When the gas-phase dissociative electron attachment e⁻ + SnCl2(OEt) → SnCl2 + OEt⁻ is calculated with ωB97M-V//ωB97X-D3(BJ) (remark: not checked against measurements), the thermochemical threshold E_th(0 K) is -0.27 eV.